| Crystal | Space group | Theory | Formation energy [eV per atom] |
|---|---|---|---|
| AgBi3 | Pm | r2SCAN+rVV10 | 0.02 |